Compound, Symmetry, Method, Mean atomic volume [Å³/atom]
rhombohedral InBP2, #160, PBE, 18.5